Calculated properties

PET-OMAD-S (machine-learned potential) predicts that ordered GeS$_{1.5}$Se$_{0.5}$ (No. 166) has a bulk elastic modulus of 56 GPa.